| crystal | system | method | remark | VBM relative to the wurtzite film's VBM (anion-aligned) [eV] | conduction band offset (this phase's CBM minus the wurtzite film's, aligned on the anions) [eV] |
|---|---|---|---|---|---|
| layered hexagonal (held flat) ZnO with Be on 25% of the cation sites | clamped to the wurtzite phase's (0001) plane at -2% biaxial strain, one quasi-random Zn36Be12O48 cell | HSE06 on r2SCAN+rVV10 geometries | not checked against measurements | -0.01 | -0.11 |